Calculated properties

Ac3ThO6 (Ia-3); r²SCAN; E_f: -3.6 eV/atom
AgCuZnSiS4 (I-4, #82); HSE; E_f: -0.7 eV/atom
Hf3Si2N6 (R-3m, #166); r²SCAN; E_f: -1.5 eV/atom
Li2ZrN2 (R-3m); r²SCAN; E_f: -0.9 eV/atom
TaMo5HTe6Se2 (P3_1, #144); r²SCAN; E_f: -0.4 eV/atom
Pt2OS (P-4m2, #115); HSE; E_f: -0.5 eV/atom
Na2Ca(O2)2 (P21/c); HSE; E_f: -1.4 eV/atom
CsBa31Ti7PN32 (P1, #1); r2SCANh; E_f: -1.0 eV/atom
MnFeSi2 (P2_1, #4); r²SCAN; E_f: -0.3 eV/atom
Y12AgNb3O28 (P2, #3); HSE; E_f: -3.2 eV/atom
SnTeO4F2 (P-42_1m, #113), NSP calculation; r2SCAN+rVV10; E_f: -1.7 eV/atom
NaLi7O4 (R-3m, #166); r²SCAN; E_f: -1.9 eV/atom
CaAg2Te2 (P-3m1, #164); HSEsol; E_f: -0.8 eV/atom
RbAgUS3 (Cmcm); r2SCAN+rVV10; E_f: -1.4 eV/atom
MgBeF4 (Cmcm); r2SCAN+rVV10; E_f: -3.7 eV/atom
Be2Si2SbAs3 (Pc, #7); r²SCAN; E_f: -0.2 eV/atom
Au2Ti7N6 (P-3m1, #164); r²SCAN; E_f: -1.6 eV/atom
Rh2Ge3Te2Se (P-1, #2); r2SCAN+rVV10; E_f: -0.3 eV/atom
Zn2As2O7 (zinc pyroarsenate) (C2/c, #15); r²SCAN; E_f: -1.5 eV/atom
RhAuPb2 (P-3m1); r²SCAN; E_f: -0.1 eV/atom
Be2GeSiAs4 (I-4); r²SCAN; E_f: -0.3 eV/atom
Ce8Pt2ZrO20 (C2/m, #12); r²SCAN; E_f: -3.3 eV/atom
TiGa2Al2 (I4/mmm, #139); r²SCAN; E_f: -0.3 eV/atom
Sc4MgRu6As6 (Im-3m, #229); r²SCAN; E_f: -0.8 eV/atom
Cu2MoO4 (P4/nbm, #125); r2SCAN+U; E_f: -1.2 eV/atom
Lu2TaS6 (P-31m, #162); r2SCAN+D4; E_f: -1.6 eV/atom
SnGeO2F4 (P-1, #2); r2SCAN+rVV10; E_f: -2.3 eV/atom
KNaBaCu4O8 (Pmmn, #59); r2SCAN+U; E_f: -1.2 eV/atom
CsScPt3 (P-3m1, #164); r2SCAN+rVV10; E_f: -0.7 eV/atom
Cs2K4SeS2 (P-3m1, #164); HSE; E_f: -1.1 eV/atom
V3Fe (Fm-3m); r²SCAN; E_f: -0.1 eV/atom
PbNiO2 (Imma); r²SCAN; E_f: -1.1 eV/atom